First-principles data

Be2 S4 Se1 Zn3 (I-4m2); hybrid DFT (HSE06); theoretical VBM–CBM gap 3.9 eV
N1 P3 Pt2 (P21), uniaxial strain ε = -3% along [010]; hybrid DFT (HSE06); theoretical VBM–CBM gap 0.7 eV